Computed values

Compound, Symmetry, System, Method, Remark, Result
Mg4Zn7O11, "R-3m, #166", -, r2SCAN meta-GGA, -, magnetic moment per atom 0.00 Bohr magnetons per atom
ZrTa3C3As2, "P2/m, #10", -, r2SCAN meta-GGA, -, bulk elastic modulus 75 GPa
(310) spinel magnesium scandium selenide surface, -, -, r2SCAN meta-GGA, -, surface energy γ 0.65 J/m^2
ZrCo2Si2, "I4/mmm, #139", -, r2SCAN meta-GGA, -, modulus of elasticity in shear 125 GPa; Young's modulus 310 GPa
(001) BaTaN2 surface, "P4/nmm, #129", -, "PET-MAD, on structures that it relaxed and DFT didn't", "on (001), N next to Ba, H to N", "NH3 dissociation final-state energy EFS (adjacent fragments, ML potential energies and geometries) -0.48 eV"
Ti3Ga2N2, P63/mmc, -, r2SCAN meta-GGA, -, average volume per atom 12.8 Å³ per atom
Sc6Ge2VS6, "Fm-3m, #225", He interstitial, r2SCAN meta-GGA, -, binding energy (BE) of one additional He atom -0.34 eV; volume occupied by a single inserted He atom 2.5 Å3; ΔM_tot of the cell on adding one He atom 0.00 μ_B
Zr5Al13Ge2, "I4/m, #87", -, r2SCAN meta-GGA, -, E_form -0.49 eV atom⁻¹
BiSc4Ti3NbO16, P-1, -, r2SCAN meta-GGA, -, average volume per atom 12.7 Å³ per atom
(20-1) WPt3 surface, "C2/m, #12", -, r2SCAN meta-GGA, -, surface energy γ 2.48 J/m^2
Ti2Si, "P63/mmc, #194", -, r2SCAN meta-GGA, -, bulk elastic modulus 148 GPa
La3GdW6O24, P1, -, HSE06 hybrid DFT, -, computed band gap Eg 5.10 eV